DFT results

When a (110)-oriented ordered Mg1.5Zn0.5Au surface (P4/mmm) (11.7 Å thin film) is calculated with DFT (PBEsol), the surface energy is 0.90 J/m².
When a (010)-oriented Ca2AlGeAs surface (P2_1/m) (16.9 Å thin film) is calculated with DFT (PBEsol), the surface energy is 0.89 J/m².
We ran DFT (PBEsol) on Ni_{Pt} in Ca2Pt3Sn (R-3m) (substitution level 1/12) and found that its density of states within about 0.4 eV of the Fermi level is 0.465 states/eV per atom.
When Sn_{Ni}× (next to 4 Cu, 4 Ni and 4 Sn) in Ni3Cu3Sn2 (Pmmm) (32-atom supercell) is calculated with r²SCAN+rVV10, the density of states within about 0.4 eV of the Fermi level is 0.433 states/eV per atom.